crystal, space group, case, functional, remark, result
"bare Si(100), with buckled dimers (p(2×2))", -, "surface Si atom (bonded to 3 Si, and to O of the adsorbate; 0.2 Å below the adsorbate-free surface's top heavy atom) beside reacted SiMe3(OMe) (split into C3H9OSi (on Si) and CH3 (on Si)), coverage 0.85 per nm²", PBEsol ΔSCF on r2SCAN+rVV10 geometries, "its lab check passed, but had no case like this; other products may be lower", "core-level Si 2p3/2 binding energy (from the vacuum level of the adsorbate-free surface, calibrated to one measured line) 105.22 eV; core-level Si 2p3/2 binding-energy shift (relative to the substrate's own line) 0.88 eV"
clean InP(001)-(2×4) in the mixed-dimer model, -, "reaction H2O(g) → OH* + H* (dissociative adsorption; OH goes to the In atom and H to the P atom) at the two atoms of one dimer (bare In and bare P), A = 2.77 nm² per surface cell", r2SCAN+rVV10, -, zero-point correction to the activation barrier (from the adsorbed state) -0.17 eV; zero-point correction to the transition-state energy (relative to the separated reactants) -0.08 eV; zero-point correction to the adsorption energy before reaction 0.08 eV; zero-point correction to the reaction energy (from the separated reactants to the product) -0.03 eV
Si–H bond-breaking reaction of SiF3-H with HF in water, -, "with 3 extra explicit water molecules and 1 M etchant, via an associative route", DLPNO-CCSD(T)/CBS//B3LYP-D4 plus ωB97M-V/SMD solvation, this method missed its lab check; the change with temperature is unreliable, "log10 of the Eyring rate per bond in s⁻¹ (80 °C, 1 mol/L of etchant) 2.5"
Cu(111) (clean surface), -, "bis(ethylcyclopentadienyl)ruthenium adsorbed on a full inhibitor layer of aniline (bound by aniline → C6H6N* + ½ H2; 5.4 per nm²), A = 1.48 nm² per cell", optB88-vdW//r2SCAN+rVV10, not checked against measurements, molecular adsorption energy (negative if bound) -0.63 eV
hydroxylated bixbyite Y2O3(111) with 3.1×10¹⁴ cm⁻² bridging OH groups, -, "reaction OH* + MeSO3H → O3SMe* + H2O (surface group's replacement), A = 1.94 nm² per surface cell", r2SCAN+rVV10, the product isn't quite the equation's, zero-point correction to the reaction energy (from the separated reactants to the separated products) -0.04 eV
cyclo[C(CH2CH3)CH2CH2CH2CH]* on Ni-terminated δ-Ni2Si(100) (b < a < c setting), -, -, r2SCAN+rVV10//rev-vdW-DF2, the same calculation in rev-vdW-DF2 missed its lab check, adsorption energy (negative if bound) -1.88 eV; formation energy (against CH4(g) and H2(g)) 4.77 eV
gaseous RhCl(PF3), -, name: chloro(trifluorophosphine)rhodium, ωB97M-V without VV10//ωB97X-D3(BJ), a ground state's spin is unsure, dipole moment 3.95 D
Mo(110) with one threefold-site O atom per two top-layer Mo atoms (2×1 periodicity), -, "Ge atom (bonded to 4 H) of intact adsorbed GeH4, adsorbed at a surface density of 0.89 × 10¹⁴ per cm²", r2SCAN+rVV10, "at best metastable, as a reacted form is lower", shortest bond length Ge-H 1.51 Å; longest bond length Ge-H 1.62 Å; height above the adsorbate-free surface's top heavy atom 2.1 Å
bare Ru(0001), -, "reaction HfCp(NMe2)3 → C11H22HfN3* + H* (by C-H scission; HfCp(NMe2)3 = (cyclopentadienyl)tris(dimethylamido)hafnium) at a full inhibitor layer of benzenethiol (bound by PhSH → C6H5* + S* + ½ H2; 1.9 per nm²), 1.57 nm² cell, gas at 10 Pa", transition-state theory on rev-vdW-DF2//r2SCAN+rVV10, "not checked against measurements; a product has no bond to the surface, and might desorb; the inhibitors move aside, over an unknown barrier; with estimated vibrations", log10 of the reverse rate constant in s⁻¹ (250 °C) 5.0
β-Si3N4(0001) covered with Cl (6.0 nm⁻²) and NH (6.0 nm⁻²), -, "reaction Cl* + SiMe3(NMe2) → NMe2* + SiMe3Cl (SiMe3(NMe2) = (dimethylamino)trimethylsilane), in-plane cell area 1.50 nm², pressure of the gas 10 Pa", transition-state theory on HSE06-D3(BJ)//r2SCAN+rVV10, not checked against measurements, log10 of the rate constant of desorption of the gaseous product in s⁻¹ (250 °C) 13.0
a-Ga-Zn-O (cation ratio Ga:Zn = 2:1), -, "Ga atom (with a share of the trapped electrons; neighbours O at 1.85, 1.87 and 1.98 Å; nearest metal Ga at 2.60 Å; 1.66 Å from the defect) at an O vacancy (charge 0; the missing O was bonded to 2 Ga and 1 Zn; nearest metals Ga at 1.5 Å, Ga at 1.7 Å, Zn at 2.2 Å, Ga at 3.2 Å and Ga at 3.3 Å)", r²SCAN, such values missed their lab check; a learned potential made the glass, quadrupole coupling C_Q of ⁷¹Ga 23.6 MHz; field-gradient asymmetry η 0.49
W, "Im-3m, No. 229", "freestanding [111]-oriented nanowire, 1.65 nm in diameter,, 37 atoms per unit cell, T = 300 K, transport along the wire axis", r²SCAN, not checked against measurements, ballistic conductance 27.7 G₀; ballistic conductance per cross-sectional area 0.999 ×10¹⁵ S/m²; ratio to the bulk's ballistic conductance per area 1.20; ratio to the bulk's conductivity (at the same constant relaxation time) 0.806
InGaZnO4, P2/m, "vacancy of Zn next to a vacancy of Zn, Ga and Zn ordered in rows, charge -1, spin 1/2, about C1 symmetry, nucleus: O with 1 O at 1.31 Å and 1 Ga at 2.00 Å, 1.31 Å from the atom with the most spin", r2SCAN on HSE06 geometries, in a test radical the isotropic part was over 25% off the all-electron value, isotropic ¹⁷O hyperfine coupling a -64.0 MHz; axial ¹⁷O hyperfine coupling b (A∥ = a + 2b) -80.6 MHz
"freestanding HfO2 membrane with (100) faces and 8 cation layers, derived from the tetragonal P42/nmc polymorph", -, "indexed in a 3.6 × 3.6 × 5.2 Å basis, double-sided replacement of oxygen with NH, 1 per side per 37 Å² cell", r2SCAN+rVV10, not checked against measurements, energy of the crystal that it was cut from relative to the bulk monoclinic (P21/c) phase 127.8 meV per cation
bare α-Al2O3(0001), -, "ordered monolayer of the carboxylic acid C19H38O2 (R-COOH → RCOO* + H*, R = octadecyl, H* on a surface anion), 3.41 molecules per nm², 2 per cell", rev-vdW-DF2, this kind of calculation missed its lab check, "monolayer thickness (from the uncoated surface's top atom to the molecules', not counting H) 16.7 Å"
gas-phase dissociative ionization e⁻ + n-C4F9 → 1-C4F8⁺ + F + 2 e⁻, -, parent molecule: nonafluorobutyl radical, ωB97M-V//ωB97X-D3(BJ), not checked against measurements, thermochemical threshold energy at 0 K 12.66 eV
O-site N dopant in amorphous InGaZnO (In/Ga/Zn = 3/2/1), -, "O site with d(O–Ga) = 2.00 Å and d(O–In) = 2.15, 2.17, 2.23 Å in the defect-free cell", r²SCAN, "a learned potential made the glass; not checked against measurements, and a related check on crystals missed; a single hole may be bound too weakly; one site in one model", transition level below conduction band (+1/0) 0.75 eV; transition level below conduction band (0/-1) 0.56 eV; transition level above valence band (+1/0) 0.36 eV; transition level above valence band (0/-1) 0.55 eV
"amorphous multicomponent oxide with In, Ga and Zn cations in a mole ratio of 2:1:1", -, "In atom (bonded to 5 O; to 4 O without the defect; 3.80 Å from the defect) at an O vacancy holding two H (charge +2; as one H on metal and a hydroxyl; the missing O was bonded to 3 In; nearest metals In at 1.9 Å, In at 2.1 Å, In at 2.3 Å, In at 3.1 Å and Ga at 3.3 Å)", r²SCAN, "such values missed their lab check, which had only other elements; a learned potential made the glass", quadrupole coupling C_Q of ¹¹⁵In 131 MHz; field-gradient asymmetry η 0.67
amorphous HfAl2O5 network, -, "one H2O molecule, min.-energy site, 1 cell, d(center–nearest atom) = 1.98 Å in pristine glass, min. contact d(H···O) = 1.50 Å", rev-vdW-DF2 on r2SCAN+rVV10 geometries, "not checked against measurements; a learned potential made the glass; for the intact gas, which may also react with the glass", "solution energy (from the free gas, negative if bound) -0.94 eV"
SiMe3(NHSiMe3) adsorbed on amorphous SiO2 with 4.1 F per nm², -, associative (non-dissociative) adsorption at 0.69 nm⁻², r2SCAN+rVV10, "one small patch, and a learned potential made the glass; the surface is metastable, as it has a lower form", shortest nonbonded distance from adsorbate H to surface O 2.41 Å
Ti(HI)NI2* dissociation into TiNI2* and HI* on the N/Ti-terminated TiN(100) surface, -, -, RPBE//rev-vdW-DF2, this method puts whole depositions too far uphill; a bond is so stretched that an adsorbate may be little more than its pieces, reaction energy (each species adsorbed separately) -0.09 eV
wurtzite Al0.75Sc0.25N with 4.17% of the anions replaced by As, -, "0 GPa, Al36Sc12N46As2 quasirandom supercell, single configuration", r2SCAN+rVV10, -, longitudinal sound speed along c at open circuit 9.35 km/s
amorphous form of Ga2O3, -, "Ga atom (neighbours O at 1.78, 1.80, 1.84 and 1.88 Å; nearest metal Ga at 3.01 Å; 2.28 Å from the defect) at an O vacancy (charge +1; the missing O was bonded to 3 Ga; nearest metals Ga at 1.5 Å, Ga at 1.8 Å, Ga at 2.3 Å, Ga at 3.2 Å and Ga at 3.3 Å)", r²SCAN, not checked against measurements; a learned potential made the glass; this method's Ga and In couplings were 30 to 70% too small in two measured radicals; the isotropic part lacks core polarization; this form is never the stable one in HSE06, isotropic ⁶⁹Ga hyperfine coupling -30.0 MHz; principal ⁶⁹Ga hyperfine value (smallest in size) -29.0 MHz; principal ⁶⁹Ga hyperfine value (middle in size) -30.2 MHz; principal ⁶⁹Ga hyperfine value (largest in size) -30.8 MHz
fluorite CaF2, -, Ni_{i} defect, r²SCAN, the guest may have taken a host atom's site, "distance from the Ni atom to its nearest neighbour, F (charge -1) 1.91 Å"
wurtzite GaN, P63mc, "interstitial Fe, charge +3, spin 5/2, about C3v symmetry, nucleus: Ga with 4 N at 1.93 to 2.05 Å, 3.99 Å from the atom with the most spin, mean of 3 alike", HSE, the isotropic part lacks core polarization, isotropic ⁶⁹Ga hyperfine coupling a 9.46 MHz; axial ⁶⁹Ga hyperfine coupling b (A∥ = a + 2b) 1.92 MHz
4H-SiC, "P6_3mc, No. 186", Au_{i} defect, r²SCAN, -, "distance from the Au atom to its nearest neighbour, C (charge +1) 1.96 Å; distance from the Au atom to its nearest neighbour, C (charge 0) 1.98 Å; distance from the Au atom to its nearest neighbour, C (charge -1) 2.05 Å"
gaseous Se2, -, name: diselenium, CCSD(T)//ωB97X-D3(BJ), not checked against measurements, vertical ionization energy 8.73 eV; adiabatic ionization energy 8.77 eV; vertical electron affinity 1.74 eV; anion vertical detachment energy 1.98 eV
"amorphous multicomponent oxide with In, Ga and Zn cations in a mole ratio of 1:1:4", -, "Zn atom (bonded to 4 O; 3.29 Å from the defect) at interstitial H (charge -1; as a hydroxyl; nearest metals Ga at 2.4 Å, Zn at 2.5 Å, Zn at 2.6 Å, Ga at 2.8 Å and Ga at 3.0 Å)", r²SCAN, "not checked against measurements; a learned potential made the glass; it may ionize in a larger cell; metals trap two of the electrons, and in HSE06 such forms are almost never as stable as charge +1; without the cell's charged background, about 0.2 eV higher per unit of positive charge; with the core hole its sign may differ", initial-state Zn 1s binding-energy shift (relative to its element's mean in the defect-free film) -0.10 eV; initial-state Zn 1s binding-energy shift (relative to the same atom without the defect) 0.06 eV
a-In-Zn-O (cation ratio In:Zn = 1:3), -, "Zn atom (bonded to 4 O; 1.74 Å from the defect) at an O vacancy (charge +2; the missing O was bonded to 1 In and 3 Zn; nearest metals Zn at 1.7 Å, In at 2.0 Å, Zn at 2.6 Å, Zn at 3.1 Å and Zn at 3.2 Å)", r²SCAN, such values missed their lab check; a learned potential made the glass, quadrupole coupling C_Q of ⁶⁷Zn 14.2 MHz; field-gradient asymmetry η 0.61
ZrO2, "Pca2_1, No. 29", Ta_{Zr} defect, r²SCAN, -, Bader charge of the Ta atom (defect charge +1) 3.05 e; Bader charge of the Ta atom (defect charge 0) 2.70 e; Bader charge of the Ta atom (defect charge -1) 2.36 e
"amorphous multicomponent oxide with In, Ga and Zn cations in a mole ratio of 3:1:2", -, "In atom (bonded to 6 O at 2.05 to 2.36 Å), pristine, quenched model 2", HSE06 on r2SCAN geometries, "such values missed their lab check, which had only other elements; a learned potential made the glass", quadrupole coupling C_Q of ¹¹⁵In -245 MHz
short-circuited VN(111)/AlN(0001)/VN(111) capacitor with a wurtzite film and N-terminated electrodes, -, "film thickness 8 cation planes, misfit strain taken up by rock-salt VN, sharp interfaces, no domain walls, P directed away from the interface at plane 1", r2SCAN+rVV10, not checked against measurements; the electrode is strained by up to 5.6%; an electrode reconstructed, density of states at the Fermi level in cation plane 7 0.0043 per eV per cation; density of states at the Fermi level in cation plane 8 0.012 per eV per cation